PBE with spin-orbit coupling, by independent particles and with the shift to HSE06's gap, where absorption reaches 1 per μm predicts that Sc3RhO6 in R-3, rhombohedral (gap: HSE06, wavelength: 589, thickness: 500) has an optical absorption edge (taken at α = 1 μm⁻¹, SOC included) of 3.98 eV.

PBE with spin-orbit coupling, by independent particles and with the shift to HSE06's gap, where absorption reaches 1 per μm predicts that KY2CuS4 in Cmcm, orthorhombic (gap: HSE06, wavelength: 589, thickness: 500) (remark: by direct transitions alone, 0.33 eV above the indirect gap) has an optical absorption edge (taken at α = 1 μm⁻¹, SOC included) of 2.26 eV.

PBE with spin-orbit coupling, by independent particles and with the shift to HSE06's gap, where absorption reaches 1 per μm gives Cs3Ag3Bi2 in R-3m, rhombohedral (gap: HSE06, wavelength: 589, thickness: 500) (remark: by direct transitions alone, 0.36 eV above the indirect gap) an optical absorption edge (taken at α = 1 μm⁻¹, SOC included) of 1.75 eV.

r²SCAN with spin-orbit coupling, by independent particles and with the shift to HSE06's gap, where absorption reaches 1 per μm gives CsRbO in C2/m (gap: HSE06, wavelength: 589, thickness: 500) (remark: 0.55 eV above the gap) an optical absorption edge (taken at α = 1 μm⁻¹, SOC included) of 2.64 eV.

PBE with spin-orbit coupling, by independent particles and with the shift to HSE06's gap, where absorption reaches 1 per μm predicts that LiAuCl2 in R-3m (gap: HSE06, wavelength: 589, thickness: 500) (remark: by direct transitions alone, 0.88 eV above the indirect gap) has an optical absorption edge (taken at α = 1 μm⁻¹, SOC included) of 4.61 eV.